First-principles data

## RbGe₃As₃ in Pnma, #62
HSE results
computed least direct gap: 1.34 eV
computed band gap with spin-orbit coupling: 1.22 eV

## BaSmCuSe2S in Cmcm
HSE results
remark: 4f levels left out
computed least direct gap: 2.15 eV

## BaCu2SnS4 in P3121
r²SCAN results
electrons per atom (filled shells, Ba 5p): 6.0
band centre from the valence band top (filled shells, Ba 5p): -12.93 eV
electrons per atom (filled shells, Cu 3d): 9.8
band centre from the valence band top (filled shells, Cu 3d): -1.79 eV
electrons per atom (filled shells, Sn 5s): 1.2
band centre from the valence band top (filled shells, Sn 5s): -9.03 eV

## YNiAl₂ in Cmcm, #63
r²SCAN results
reflectance (450 nm): 51 %
reflectance (550 nm): 54 %
reflectance (633 nm): 54 %
reflectance (650 nm): 55 %

## MgAg₁₄Sb in Amm2, #38
r²SCAN results
energy of formation: 0.0 eV/atom

## Sr₃AuIn₃Ge₂ in P-62m, #189
r²SCAN results
states at Fermi level with spin-orbit coupling: 0.21 per eV per atom

## AgCuF₄ in P2₁/c, #14
r²SCAN results
mean electron mass: 2.60 m_e

## BaAuIn₅ in P4/mmm, #123
r²SCAN results
absorption of a small sphere in water (400 to 700 nm): 15 μm²/μm³
absorption of a small sphere in water (700 to 1350 nm): 3.0 μm²/μm³

## Zr₃InN in C2/m, #12
r²SCAN results
mean Bader charge (Zr): 0.94 e
mean Bader charge (In): -0.88 e
mean Bader charge (N): -1.93 e

## Fr₂NbAt₆ in I4/mmm, #139
r2SCAN+rVV10 shifted to the HSE06 gap results
refractive index at long wavelengths: 2.41
electronic permittivity: 5.81
refractive index at 589 nm: 3.79
birefringence at long wavelengths: 0.203
birefringence at 589 nm: 0.951
onset of direct absorption at 1 per μm: 1.84 eV

## Ta₃VRu₄ in Pmmm, #47
r²SCAN results
remark: With all its spins parallel, the crystal lies 11 meV per spin above this order in r2SCAN, which is far less than in the model. So its spins don't follow the model, and none of these values can be relied on
Neel temperature: 395 K
mean field temperature: 581 K
Curie Weiss temperature: 389 K
magnon bandwidth: 180 meV
fastest magnon speed: 26 km/s
slowest magnon speed: 9.2 km/s

## C₁₃H₁₃NO in P-1, #2
r2SCAN+rVV10 results
mean electron mass: 3.20 m_e